First-principles data

compound, space group, case, theory, surface energy [J m-2]
Ta₃Mo, "P2₁/m, #11", "(010) face, 9.2 Å thick film", DFT-r2SCAN, 2.7
ZrCuSi, "Pnma, #62", "(001) face, 10.8 Å thick film", MACE-MPA-0 (machine-learned potential), 1.9